Computed values

| compound | theory | remark | static dielectric constant |
|---|---|---|---|
| amorphous Si50P26B24 oxide | r²SCAN | a learned potential made the glass | 3.99 |
| melt-quenched amorphous In$_{0.55}$Zn$_{0.28}$W$_{0.1}$Ga$_{0.07}$O$_{1.51}$ | r²SCAN | a learned potential made the glass | 15.8 |
| melt-quenched amorphous Si$_{0.78}$Mg$_{0.22}$O$_x$N$_y$ (N/(N+O) = 0.43) | r²SCAN | a learned potential made the glass | 7.77 |
| amorphous Al43Ba32Si25 oxynitride with 16% N | r²SCAN | a learned potential made the glass | 10.2 |
| amorphous Al59Si41 oxynitride with 42% N | r²SCAN | a learned potential made the glass | 7.96 |
| melt-quenched amorphous Ti$_{0.44}$Al$_{0.37}$Ta$_{0.19}$O$_{1.91}$ | r²SCAN | a learned potential made the glass | 17.9 |
| melt-quenched amorphous Si$_{23}$Te$_{77}$ | r²SCAN | a learned potential made the glass | 16.9 |
| melt-quenched amorphous Ge$_{44}$Sb$_{25}$Se$_{31}$ | r²SCAN | a learned potential made the glass | 24.4 |
| melt-quenched amorphous As$_{29}$Ge$_{36}$Se$_{35}$ | r²SCAN | a learned potential made the glass | 14.3 |
| amorphous Al74Ti13Ta7Zr6 oxide | r²SCAN | a learned potential made the glass | 12.3 |
| melt-quenched amorphous Si$_{0.82}$Ti$_{0.18}$O$_2$ | r²SCAN | a learned potential made the glass | 4.92 |
| melt-quenched amorphous Si$_{0.77}$Mg$_{0.23}$O$_x$N$_y$ (N/(N+O) = 0.68) | r²SCAN | a learned potential made the glass | 8.73 |